Simulation summary

* Co$_{3}$Ag intermetallic (space group #187), (11$\bar{2}$0) surface plane, 7.7-Å-thick slab: PBEsol surface energy per unit area 1.87 J/m²
* WNi$_{2}$ intermetallic (space group #191), (10$\bar{1}$0) surface plane, 3.5-Å-thick slab: WC (remark: doubtful: it includes the strain energy of another functional's geometry) surface energy per unit area 3.10 J/m²